CoPtNi$_2$ in No. 99 by MACE-MPA-0 (machine-learned potential) (remark: without LO-TO splitting) -> ω$_{max}$(Γ) 234 cm^-1
rock-salt magnesium selenide in No. 225, uniaxially strained by +1.5% along [110] by PBEsol (remark: without LO-TO splitting) -> ω$_{max}$(Γ) 197 cm^-1